First-principles data

hexagonal ordered In0.5Ga0.5Se (P-6m2, No. 187), biaxially strained by +1.6% in the (0001) plane by GLLB-SC => hole conductivity effective mass (directional harmonic mean) 0.248 m_e